Computed values

## Mn2Fe3Ni3 in P4/mmm, tetragonal
r2SCAN meta-GGA results
mass density: 7.83 g/cm^3
energy relative to competing phases: 20 meV atom⁻¹
cohesive energy (E_coh): 4.46 eV atom⁻¹
D(E_F): 0.61 per eV per atom